DFT results

## Pb7S6Se (R-3), neutral Se-on-S antisite, 28-atom cell, from the pure elements
BEEF-vdW results
remark: doubtful: it includes the strain energy of another functional's geometry
formation energy E_f: 0.24 eV

## CdZn2Se3 (I-4m2, no. 119), neutral Cd_i center, 30-atom cell, from the pure elements
r²SCAN results
formation energy E_f: 2.90 eV

## Pd5In6 (C2/m, no. 12), neutral V_In center (12-fold site), 33-atom cell, Pd-rich
PET-MAD-S 1.6 (machine-learned potential) results
formation energy E_f: 0.30 eV

## ordered In2.5Al0.5N2As (P3m1, no. 156), neutral V_N center (site 1 of 4), 36-atom cell, from the pure elements
HSE06 results
remark: doubtful: it includes the strain energy of another functional's geometry
formation energy E_f: 0.83 eV

## La2PdCu3 (Fmmm), neutral Pd-on-La antisite (next to 8 Cu and 4 Pd), 36-atom cell, from the pure elements
r2SCAN+SOC results
remark: doubtful: it includes the strain energy of another functional's geometry
formation energy E_f: 2.20 eV

## Sc5Si2As (Fmmm), neutral As vacancy, 32-atom cell, from the pure elements
GGA-PBEsol results
remark: doubtful: it relaxed to a cell whose proportions differ from the given one's by over 8%
formation energy E_f: 4.54 eV

## In2Ga2N3As (Cm, no. 8), neutral As_Ga center (site 1 of 2), 32-atom cell, from the pure elements
r²SCAN results
formation energy E_f: 3.14 eV

## CaIrO3-type manganese metagermanate, neutral V_Mn center, 30-atom cell, from the pure elements
r²SCAN results
remark: not the ground state; doubtful: two programs disagree under PBEsol
formation energy E_f: 3.59 eV

## TiVSn2S8 (C2/m, no. 12), neutral Ti_i center, 24-atom cell, from the pure elements
GGA-PBEsol results
formation energy E_f: -2.62 eV

## Y3Pt2Zn9 (C2/m), neutral Y vacancy (next to 4 Pt and 12 Zn), 28-atom cell, from the pure elements
vdW-DF results
remark: doubtful: it includes the strain energy of another functional's geometry
formation energy E_f: 2.90 eV

## Ca2Ru2O7 (Imma), neutral Ca interstitial, 44-atom cell, from the pure elements
r2SCAN+D3(BJ)-ATM results
remark: doubtful: it includes the strain energy of another functional's geometry
formation energy E_f: -3.04 eV

## ordered Hf0.75Zr0.25S1.75Te0.25 (Pm, no. 6), neutral S_i center, 24-atom cell, from the pure elements
PET-OMAD-S (machine-learned potential) results
remark: doubtful: it includes the strain energy of another functional's geometry
formation energy E_f: 0.58 eV

## GaAl2N2As (P3m1, no. 156), neutral V_As center (site 1 of 2), 48-atom cell, from the pure elements
PET-OMat-S (machine-learned potential) results
formation energy E_f: -1.00 eV

## ZrRu2Sn (P4/mmm, no. 123), neutral Ru_Sn center, 32-atom cell, from the pure elements
r²SCAN results
formation energy E_f: 2.23 eV

## Be4CoAl (F-43m, no. 216), neutral V_Co center, 48-atom cell, from the pure elements
GGA-PBEsol results
formation energy E_f: 4.24 eV

## Fr2GeAs2 (C2/c, no. 15), neutral Li_i center, 30-atom cell, from the pure elements
r2SCAN+D3(BJ)-ATM results
formation energy E_f: 0.50 eV

## ScPtPd2 (P4/mmm), neutral Pd vacancy, 32-atom cell, from the pure elements
BEEF-vdW results
remark: doubtful: it includes the strain energy of another functional's geometry
formation energy E_f: 1.48 eV

## Au3Ag7In2 (P3m1, no. 156), neutral V_In center (next to 6 Ag and 6 In), 48-atom cell, from the pure elements
MACE-MPA-0 (machine-learned potential) results
formation energy E_f: 0.00 eV

## BaAl2S2Se2 (Cccm, no. 66), neutral Li_i center, 42-atom cell, from the pure elements
r2SCAN+rVV10 results
remark: doubtful: it includes the strain energy of another functional's geometry
formation energy E_f: 0.75 eV

## CrMn2C (Cmcm), neutral O interstitial, 24-atom cell, from the pure elements
r²SCAN results
formation energy E_f: -0.10 eV

## FeCoAl12 (Amm2, no. 38), neutral V_Al center (next to 9 Al and 2 Co), 28-atom cell, from the pure elements
HSE06 results
remark: doubtful: it includes the strain energy of another functional's geometry
formation energy E_f: 0.51 eV

## Sc3GaAl2N6 (P-3m1, no. 164), neutral V_Sc center (site 1 of 2), 48-atom cell, from the pure elements
SevenNet-0 (machine-learned potential) results
formation energy E_f: 7.04 eV

## ordered SrZn2In0.5Al1.5 (P-4m2, no. 115), neutral V_Zn center (site 2 of 3), 30-atom cell, from the pure elements
PET-MAD-S 1.6 (machine-learned potential) results
formation energy E_f: 1.17 eV

## V3Mo5N8 (P-3m1), neutral Mo vacancy (site 3 of 3), 32-atom cell, from the pure elements
r2SCAN+SOC results
formation energy E_f: 1.36 eV

## TiRuZn (I4mm), neutral Ru vacancy, 27-atom cell, from the pure elements
MACE-MPA-0 (machine-learned potential) results
formation energy E_f: 2.23 eV

## YAuSi (P-6m2, no. 187), neutral Si_Au center, 36-atom cell, from the pure elements
MS1 results
remark: doubtful: it includes the strain energy of another functional's geometry
formation energy E_f: 0.95 eV

## ordered Ba0.75Sr0.25 (Cmcm, no. 63), neutral V_Ba center (next to 8 Ba), 32-atom cell, Sr-rich
PET-OMAD-S (machine-learned potential) results
formation energy E_f: 0.69 eV

## Ag2GaAl6 (C2/m, no. 12), neutral O_i center, 27-atom cell, from the pure elements
GGA-PBEsol results
formation energy E_f: -3.43 eV

## Ti2TaNbC3 (R3m, no. 160), neutral Nb_i center, 28-atom cell, from the pure elements
HSE06 results
remark: doubtful: it includes the strain energy of another functional's geometry
formation energy E_f: 4.86 eV

## Cd4Hg2S5Se (P3m1, no. 156), neutral H_i center, 36-atom cell, from the pure elements
PET-OMat-S (machine-learned potential) results
formation energy E_f: 0.47 eV

## ordered Sr0.5Ca0.5O (P4/mmm, no. 123), neutral V_O center (next to 4 Ca and 2 Sr), 32-atom cell, from the pure elements
r2SCAN+D4 results
formation energy E_f: 7.00 eV

## ordered LaNi2In0.5Ga1.5 (P-4m2, no. 115), neutral Ni_Ga center (4-fold site), 30-atom cell, from the pure elements
GGA-PBEsol results
formation energy E_f: 1.22 eV